First-principles data

crystal & space group & case & method & result \\
\hline
Ca$_4$GeSe$_5$ & I4 & neutral fluorine in an interstitial position, 30 atoms per supercell & HSEsol & theoretical max. energy gap near E$_F$ 1.811 eV; theoretical gap between the highest occupied and lowest unoccupied levels 0.580 eV; net magnetic moment of the simulation cell (spin only) 1 Bohr magnetons; largest single-site spin moment (m$_{max}$) 0.170 Bohr magnetons \\
BaSrW2O8 & I-4m2 & (100) surface, 3.9 Å film & HSE06 & theoretical band-gap energy 6.11 eV \\
Ga$_7$Hf & Fm-3m & - & HSE12s & DOS near E$_F$ (about ±0.4 eV) 0.398 states/eV per atom \\
AlSc$_6$N$_7$ & R-3 & carbon replacing nitrogen (next to 6 Sc), on 1 of 14 sublattice sites & r2SCAN+D3(BJ) & energy of substitution 4.32 eV \\
Al$_8$C$_3$N$_4$ & R-3m & - & HSE06 & DOS near E$_F$ (about ±0.4 eV) 0.064 states/eV per atom \\
Al$_2$La$_3$I$_2$ & P-1 & neutral aluminum antisite on the iodine site (next to 5 La), 28 atoms per supercell & OFR2 & DOS near E$_F$ (about ±0.4 eV) 0.751 states/eV per atom \\
AlFe$_3$ & P6$_3$/mmc & (10-11) surface plane, 9.0 Å thick & MGGAC & E$_{vac}$ − E$_F$ 4.11 eV \\
AlB2-type YB2 & P6/mmm & Ta substituting for Y, 1 in 8 & r2SCAN & DOS near E$_F$ (about ±0.4 eV) 0.238 states/eV per atom \\
As$_2$SSe$_2$ & C2/m & tellurium replacing selenium (3-fold site), on 1 of 12 sublattice sites & rVV10 & energy of substitution 0.34 eV \\
In$_2$Cu$_2$PdPtZr$_2$ & P-4m2 & - & MS1 & DOS near E$_F$ (about ±0.4 eV) 0.398 states/eV per atom \\
Sn$_3$GeSi$_2$ & I-4m2 & neutral oxygen in an interstitial position, 30 atoms per supercell & SCAN+rVV10 & theoretical max. energy gap near E$_F$ 0.292 eV; theoretical gap between the highest occupied and lowest unoccupied levels 0.292 eV \\
Ni2B & Fm-3m & (311) surface, 8.7 Å film & r2SCAN & DOS near E$_F$ (about ±0.2 eV) 0.403 states/eV per atom \\